Simulation summary

Neutral antisite zinc on the palladium sublattice in tetragonal SrPdZnGa₂ in #119 (25 atoms per supercell, pure elements as reference) was studied in r²SCAN, where its formation enthalpy equals 0.6 eV.
The (11-20) surface of Ba2AuN in R3m (7.9 Å film) was studied in r2SCAN+D4, where its specific surface energy equals 0.4 J/m^2.
A neutral native oxygen interstitial in cubic BaIn₂O₄ in #227 (28 atoms per supercell, pure elements as reference) was studied in HSE (remark: doubtful: it includes the strain energy of another functional's geometry), where its formation enthalpy equals 0.7 eV.
Within HSE, the (110) surface of Mo4Cr5 in I4/mmm (6.3 Å film) is found to have a computed bandgap energy of 0.0 eV.